Within DFT (PBEsol), cubic NbRu2Ti (Fm-3m) is found to have a near-Fermi-level density of states (DOS, window half-width ≈ 0.2 eV) of 1.015 states/eV per atom, an average electron speed at the Fermi level of 3.125 10⁵ m/s, a direction-averaged Drude plasma frequency of 4.733 eV and a product of resistivity and electron mean free path, averaged over directions of 9.397 10⁻¹⁶ Ω m².

Within HSE06 hybrid DFT, tetragonal BaAg2GaGe (I4mm) is found to have a near-Fermi-level density of states (DOS, window half-width ≈ 0.2 eV) of 0.346 states/eV per atom, a VRH shear modulus G of 26.71 GPa, a Young's modulus E in the Hill approximation of 68.83 GPa, an elastic modulus C11 of 102.1 GPa, an elastic modulus C12 of 11.45 GPa and an elastic modulus C13 of 45.52 GPa.

Within DFT (PBEsol), Ga2SbS4 (I4/m) (remark: doubtful: a missing or small moment may come from starting with too little spin, or none) is found to have a near-Fermi-level density of states (DOS, window half-width ≈ 0.2 eV) of 0.585 states/eV per atom.

tetragonal AlHf2Ti (P4/mmm) (keeping the HgHf2Ti lattice) was studied in r2SCAN meta-GGA, where its near-Fermi-level density of states (DOS, window half-width ≈ 0.2 eV) equals 1.076 states/eV per atom and its average electron speed at the Fermi level equals 3.068 10⁵ m/s.

tetragonal MoRuCu (I4mm) (keeping the TaRuCu lattice) was studied in optB88-vdW, where its near-Fermi-level density of states (DOS, window half-width ≈ 0.2 eV) equals 1.240 states/eV per atom and its average electron speed at the Fermi level equals 2.085 10⁵ m/s.

orthorhombic Au2B (Pnnm) was studied in r2SCAN meta-GGA, where its near-Fermi-level density of states (DOS, window half-width ≈ 0.2 eV) equals 0.296 states/eV per atom.

tetragonal Mn2C (I4/mcm) was studied in AM05, where its near-Fermi-level density of states (DOS, window half-width ≈ 0.2 eV) equals 1.204 states/eV per atom, its spin polarization near the Fermi level equals 4.13 % and its largest local spin magnetic moment μ_spin equals 0.466 μB.

Within DFT (PBEsol), Ge5C3 (R3m) is found to have a near-Fermi-level density of states (DOS, window half-width ≈ 0.2 eV) of 0.177 states/eV per atom.